Computed values

r2SCAN-D4/SMD//B3LYP-D4 run on aqueous oxidation of the Si-H bond of Si-H on the dimer of a nine-atom cage cut from Si(100) and capped with H (a cluster model of silicon) by H2O2 with HF, 3 more explicit waters, c(etchant) = 1 mol/L, etchant preassembled, oxidation in one step (remark: this method missed its lab check) finished: Gibbs free energy of the reactant complex relative to the separated reactants at 25 °C = 21.7 kJ mol⁻¹, Gibbs energy of activation Δ‡G from separate reactants (T = 25 °C, making Si–O and H–O, breaking Si–H and O–O, transferring 4 H) = 97.2 kJ mol⁻¹, product-complex free energy at 25 °C, referenced to the free reactants = -384.3 kJ mol⁻¹
r2SCAN ΔSCF run on monoclinic HfO2(010) between Pt(111) electrodes, O atom (bonded to 3 Hf at 2.02 to 2.22 Å; 2.6 Å from the defect's centre; 3.7 Å into the monoclinic HfO2(010) from the electrode's outer plane) at interstitial O (1.9 Å into the monoclinic HfO2(010) from the electrode's outer plane) in a stack (remark: atoms' shifts narrowly missed their lab check; one small model of the interface; the oxide's binding energies are probably too high) finished: O 1s core-electron binding energy (CEBE) from the Fermi level, with one-line calibration to experiment = 529.65 eV
DD-PBE0 on r2SCAN geometries run on Mo atom dissolved interstitially in amorphous Al3O3N, charge state 0, averaged over cells (remark: not checked against measurements; a learned potential made the glass; an electronic state is unsure) finished: Em for migration 10 Å away from the lowest-energy site = 3.47 eV
r2SCAN molecular dynamics run on molybdenum disulfide, Mo knock-on, 2H phase, CN = 6 (S), 150-atom supercell, T = 0 K, r2SCAN+rVV10 lattice parameters, v₀ ∥ [-1 0.73 0.27 -0.02], 55° from a bond axis, miss distance 0.8 Å to the Mo atom 3.1 Å ahead (remark: not checked against measurements; run without spin, though a magnetic state lies lower) finished: stored energy of the relaxed damage for a recoil energy of 42.8 eV = 9.20 eV
LAK on r2SCAN geometries run on amorphous Ga-Zn-O with Ga:Zn = 5:1, O atom (bonded to 2 Ga and 1 Zn; 3.39 Å from the defect) at an O vacancy holding two H (charge 0; as two H on metals; the missing O was bonded to 3 Ga; nearest metals Ga at 1.7 Å, Ga at 1.9 Å, Ga at 2.3 Å, Ga at 3.3 Å and Ga at 3.4 Å) (remark: such values missed their lab check; a learned potential made the glass) finished: nuclear quadrupole coupling constant C_Q of ¹⁷O = 5.42 MHz
binary-encounter-Bethe (BEB) theory on G0W0 levels//ωB97X-D3(BJ) run on gaseous WH2, name: tungsten dihydride (remark: not checked against measurements) finished: total cross section for ionization by electron impact at 10 eV = 0.561 Å², total cross section for ionization by electron impact at 12 eV = 1.44 Å², total cross section for ionization by electron impact at 15 eV = 3.05 Å², total cross section for ionization by electron impact at 20 eV = 5.00 Å², total cross section for ionization by electron impact at 30 eV = 7.00 Å², total cross section for ionization by electron impact at 50 eV = 7.99 Å²
r2SCAN-D4/SMD//B3LYP-D4 run on aqueous cleavage of the Si-H bond of SiH(CH3)2-H (a cluster model of hydrogen-rich SiC or SiCO) by F⁻, associative attack at 1 molar etchant, with 3 more water molecules included explicitly (remark: this method missed its lab check) finished: Gibbs free energy of the reactant complex relative to the separated reactants at 25 °C = 30.7 kJ mol⁻¹, ΔG‡(TS1) vs. separated reactants (Si–F formation, 25 °C) = 85.5 kJ mol⁻¹, Gibbs energy of the 2nd intermediate with respect to the infinitely separated reactants at 25 °C (bond ruptured, new group attached to the centre) = 86.6 kJ mol⁻¹, free energy of the third activated complex (H transfer) relative to the sum of the individual reactant free energies at 25 °C = 85.1 kJ mol⁻¹, product-complex free energy at 25 °C, referenced to the free reactants = -8.9 kJ mol⁻¹
HSE06 run on a Si vacancy with added 3 H near the interface of SiO2 on 4H-SiC(11-20), 2.3 Å into the 4H-SiC from interface 1 (remark: one site in one model; the defect moves or rebonds away from this site; its rebonding leaves an atom further out short of a bond; not checked against measurements) finished: binding energy (positive if bound) relative to 3 separate atoms of interstitial H 6.8 Å into the 4H-SiC (Fermi level at the VBM of 4H-SiC) = 2.93 eV, binding energy (positive if bound) relative to 3 separate atoms of interstitial H 6.8 Å into the 4H-SiC (Fermi level at mid-gap of 4H-SiC) = 10.39 eV